First-principles data

aqueous Ti(OH)₂F-OTi(OH)₃ + H₃PO₄ reaction (Ti–O cleavage, TiO₂ cluster model), plus 3 explicit H2O, etchant conc. 1 M, route beginning with attachment of the incoming group to the metal / ωB97M-V/SMD//B3LYP-D4 (remark: this method missed its lab check; the vibrations don't confirm a saddle; the metal has fewer neighbors than in many solids, so may react far more easily than its film; the metal may hold too few waters; ωB97M-V's barriers on metals are below measured ones; forms with a further bridge, which can be much lower, were left out) / gas-phase electronic part of the Gibbs energy barrier at 25 °C: 14.7 kJ/mol / continuum solvation part of the Gibbs energy barrier at 25 °C: 26.8 kJ/mol / zero-point part of the Gibbs energy barrier at 25 °C: 3.9 kJ/mol / thermal enthalpy part of the Gibbs energy barrier at 25 °C: -4.7 kJ/mol / entropic (-TΔS) part of the Gibbs energy barrier at 25 °C: 8.9 kJ/mol
rutile SnO2 [P42/mnm], Ni on Sn's site, charge -2, spin 1, about D2h symmetry, nucleus: Sn with 6 O at 2.01 to 2.10 Å, 3.14 Å from the atom with the most spin, mean of 2 alike / HSE06 (remark: the isotropic part lacks core polarization) / isotropic ¹¹⁹Sn hyperfine coupling a: 31.7 MHz / axial ¹¹⁹Sn hyperfine coupling b (A∥ = a + 2b): 1.07 MHz
amorphous HfO2 with 6.7 OH per nm², Al atom (in AlCl2; bonded to 2 Cl, and to 2 O of the surface) of the adsorbed product of the step O-H* + AlCl3 → O-AlCl2* + HCl, coverage 0.84 per nm² / r2SCAN ΔSCF on r2SCAN+rVV10 geometries (remark: its lab check passed, but had no case like this; one small patch, and a learned potential made the glass; its calibration, in a metal, may not carry over; the product may have lower forms) / core-level Al 2p3/2 binding energy (from the vacuum level of the adsorbate-free surface, calibrated to one measured line): 78.78 eV
adsorbate-free anatase TiO₂(101), ordered monolayer of the sulfonic acid C10H5F17O3S (R-SO3H → RSO3* + H*, R = 1H,1H,2H,2H-perfluorodecyl, H* on a surface anion), 2.07 molecules per square nanometre, with 2 in the computational cell / optB88-vdW on rev-vdW-DF2 geometries (remark: this kind of calculation missed its lab check; such changes were mostly too negative) / change in work function on coating (the step in the vacuum level, with no band bending): 0.18 eV
Ru2Al3 [I4/mmm], randomly placed Ru atoms on Al sites, 6.0 per 100 lattice sites, or 10% of the Al sites, begun with parallel moments, atoms at rest, averaged over directions / PBEsol + Kubo-Greenwood (remark: over 15% unsure, as the sampled cells differ; some moments ended antiparallel, which may not be the lowest order) / residual resistivity of one spin channel alone (spin parallel to the starting moments): 370 μΩ cm / residual resistivity of one spin channel alone (spin antiparallel to the starting moments): 360 μΩ cm
WSe₂ (monolayer), one impact of a neutral 15 eV Ar atom, incident along the normal, aimed at a point 0.1 Å from the highest W atom, on a line that passes 1.84 Å from Se at the top and 1.87 Å from Se at the top, slab at 0 K / r2SCAN molecular dynamics (remark: not checked against measurements; one trajectory, not a mean) / number of the slab's bonds left broken: 0.00
aqueous-phase reaction of Ga(OH)₂(NHGaF₂(H₂O))(H₂O) with H₂O₂ to give GaF₂(OOH)(H₂O) and Ga(OH)₂(NH₂)(H₂O), 1 mol dm⁻³ in pure water, undissociated forms, no explicit solvent / r2SCAN-D4/SMD//B3LYP-D4 (remark: checked against only a few measurements) / Gibbs energy of reaction at 25 °C: 12.7 kJ/mol
layered hexagonal GaN alloyed with Zn and Hf (16.7% and 16.7% of the cation sublattice, respectively), flat layers imposed, in-plane lattice fixed to that of wurtzite (0001) at +2% biaxial strain, one Ga₃₂Zn₈Hf₈N₄₈ special quasirandom structure / PBEsol (remark: not checked against measurements) / lattice constant a: 3.326 Å / lattice constant c: 4.831 Å
InGaZnO₄ (amorphous, surface OH: 6.9 nm⁻²), gain peak (mostly the symmetric C-H stretch of CH3 bonded to C) in the infrared difference spectrum (after less before, reacting groups only, field normal to the surface, 20 cm-1 line width) of the step O-H* + ZnEt2 → O-ZnEt* + C2H6, cell area 1.2 nm² / r2SCAN+rVV10 (remark: such values missed their lab check in r2SCAN+rVV10; one small patch, and a learned potential made the glass; noisy force constants; the product may have lower forms) / harmonic wavenumber: 2988 cm-1
amorphous In-Ga-Zn oxide (In:Ga:Zn = 1:3:6), O atom (neighbours Ga at 1.85 Å (which has 4 O), Zn at 1.93 Å (4 O), Zn at 2.03 Å (4 O)), defect-free, quenched sample 8 / HSE06 ΔSCF on r2SCAN geometries (remark: not checked against measurements; a learned potential made the glass) / core-level O 1s binding-energy shift (relative to its element's mean in the defect-free film): -0.18 eV
hydroxylated wurtzite ZnO(0001) with a bridging OH density of 5.6 × 10¹⁴ cm⁻², surface Zn atom (bonded to 3 O, and to N of the adsorbate; 1.2 Å below the adsorbate-free surface's top heavy atom) beside the adsorbed product of the step O-Ga(NMe2)2* + H2O → O-Ga(NMe2)(OH)* + HNMe2 (earlier: Ga(NMe2)3 monomer binds at O-H and loses NMe2 as HNMe2), surface coverage 0.92 nm⁻² / PBEsol ΔSCF on r2SCAN+rVV10 geometries (remark: its lab check passed, but had no case like this; the slab has an unscreened polarization field; the slab's own field lowers the top's lines by roughly 0.2 eV against the substrate's; the product may have lower forms) / core-level Zn 2p3/2 binding-energy shift (relative to the substrate's own line): 0.18 eV
BAs [F4̄3m, #216], Fe_B at the As core of the 90° Shockley partial dislocation, Burgers vector 1/6⟨112⟩, line along ⟨110⟩, glide plane (111), core structure: glide set, with the double-period reconstruction, one defect per 13.5 Å of line / dielectric-dependent r2SCAN hybrid on r2SCAN geometries (remark: the same calculation in r2SCAN missed its lab check in Si; the core shifts or is rebuilt, so it depends on the defects' spacing; includes the potential of a charged line, which depends on the cell) / binding energy to the dislocation (positive if they attract, Fermi level 46% of the way up the gap, charge -2 at the core and -1 in the bulk): 2.97 eV
Ru(0001) slab with an ordered (2×2) overlayer of O adatoms in threefold hcp positions (¼ monolayer), P atom (bonded to 3 O and C) of intact adsorbed BuPO3H2, surface coverage 0.57 nm⁻² / r2SCAN+rVV10 / shortest bond length P-O: 1.51 Å / longest bond length P-O: 1.57 Å / bond length P-C: 1.79 Å / height above the adsorbate-free surface's top heavy atom: 2.2 Å
Rh self-interstitial diffusion along a grain boundary in CsCl-type RhAl (Σ3 symmetric tilt, plane (112), axis [11̄0]) / PBEsol (remark: not checked against measurements) / migration barrier in the easiest direction minus the bulk's, plus the segregation energy: -2.10 eV
SiH3(NMe2) adsorbed on graphite(0001), coverage 0.77 per nm², intact / r2SCAN+rVV10 (remark: not checked against measurements) / adsorption energy (negative if bound): -0.51 eV
AlI3 adsorbed on Al-terminated Al3Ta(110) precovered with 15.1 F per nm², 1.4 nm² cell / RPBE//rev-vdW-DF2 (remark: the same calculation in rev-vdW-DF2 missed its lab check on clean surfaces; the surface itself rearranges; the layer rearranges into a lower form than its reference; it may split as it lands; the layer has a lower arrangement that the search missed; the search may have missed a lower arrangement of the layer; may include a further rebuilding of the surface) / adsorption energy (negative if bound): 0.52 eV
α-cristobalite SiO2(101) with 4.9 single silanols per nm², band of the wag of CH2 bonded to C and N (mixed with the umbrella of CH3 bonded to C; the lower in wavenumber of 2 such; one mode per cell) at the reacting site after the step O-H* + SiMe3(NEt2) → O-SiMe2(NEt2)* + CH4, 1.6 nm² cell / r2SCAN+rVV10 (remark: the product may have lower forms) / share of the named motion in the band: 60 %
WC [P6̄m2, #187], vacancy-mediated rhodium diffusion, substitutional on the W site, paired with V_W / RPBE on r2SCAN geometries (remark: the same calculation in r2SCAN missed its lab check) / activation energy of diffusion at a fixed vacancy concentration: 3.21 eV
Al2O3 on In0.5Ga0.5As(110), As atom (bonded to 1 Si at 2.34 Å, 1 Ga at 2.54 Å and 1 In at 2.73 Å; bonded to the added Si; 0.6 Å into the In0.5Ga0.5As from the interface) at a Ga dangling bond (backed by three As) with Si in place of the Ga (charge +2; 1.4 Å into the In0.5Ga0.5As from the interface) in a stack / HSE06 ΔSCF (remark: atoms' shifts narrowly missed their lab check; one small model of the interface; the alloy is an ordered stand-in) / core-level As 3d binding-energy shift (relative to the mean line inside the In0.5Ga0.5As without the defect): 0.86 eV
amorphous ternary oxide containing indium and zinc in a mole ratio of 1 to 2, Zn atom (bonded to 5 O; to 4 O without the defect; 3.67 Å from the defect) at an O vacancy holding one H (charge -1; as H on metal; the missing O was bonded to 4 Zn; nearest metals Zn at 1.7 Å, Zn at 1.8 Å, Zn at 2.3 Å, Zn at 3.2 Å and Zn at 3.4 Å) / r²SCAN (remark: not checked against measurements; a learned potential made the glass; it may ionize in a larger cell; metals trap two of the electrons, and in HSE06 such forms are almost never as stable as charge +1; includes a lasting rearrangement of the glass; without the cell's charged background, about 0.2 eV higher per unit of positive charge; with the core hole its sign may differ) / initial-state Zn 1s binding-energy shift (relative to its element's mean in the defect-free film): -0.24 eV / initial-state Zn 1s binding-energy shift (relative to the same atom without the defect): 0.09 eV
interstitial oxygen near the interface between amorphous Al₂O₃ and the underlying amorphous In₃GaZn₂O₈, 6.2 Å into the amorphous In3GaZn2O8 from interface 2, bonded to 1 In + 2 O at charge +2, bonded to 2 In + 1 Zn at charge -2, Fermi level at the VBM of amorphous In3GaZn2O8, against O2 molecules / HSE06 (remark: one site in one model; not converged with the cell's size; not checked against measurements) / formation energy (charge +2): -1.55 eV
alpha-Al2O3 [R-3c], C on Al's site next to Zr on Al's site, charge -1, spin 1/2, about C1 symmetry, nucleus: O with 3 Al at 1.77 to 1.88 Å, 2.45 Å from the atom with the most spin / HSE06 (remark: this charge is never the stable one) / net p spin on the atom (in its PAW sphere): 0.022 electrons
gas-phase ion-pair formation e⁻ + GeH(NMe2)2 → GeH(NMe2)⁻ + NMe2⁺ (rearranged) + e⁻ / r2SCAN-D4//ωB97X-D3(BJ) (remark: not checked against measurements) / thermochemical threshold energy at 0 K: 6.85 eV
CH₂OH* → HCHO* + H* on θ-CuAl₂(101) (Al/Cu-terminated) / rev-vdW-DF2 (remark: this method missed its lab check) / activation barrier from the adsorbed reactant: 0.61 eV